Calculated properties

Formula; System; Method; Hydrogen height increase Δh at 2.11 fs [Å]; Hydrogen height increase Δh at 4.92 fs [Å]; Hydrogen height increase Δh at 9.26 fs [Å]; Hydrogen height increase Δh at 14.45 fs [Å]
H-saturated Si(111) (one H per surface Si) after addition of 10.4 H/nm²; recoil ejection of H from the surface, kick along the outward normal to the H atom, which has 1 H-Si bond to the surface and is outermost, 1.15 nm² cell at 0 K, one trajectory after a recoil of 3.809 eV; r²SCAN molecular dynamics; 0.53; 1.05; 1.57; 2.01